First-principles data

r2SCAN+rVV10 run on GeBiSbTe4 (space group C2/m, #12), 2D form, 2-layer stack finished: direction-averaged hole mass m_h (harmonic mean) = 0.230 mₑ